First-principles data

Fe4O5 (Cmcm) by BLYP (remark: in its own antiferromagnetic order) → magnetization M 0.00 μB/atom
cubic perovskite potassium manganese fluoride by optB88-vdW (remark: in its own antiferromagnetic order) → magnetization M 0.00 μB/atom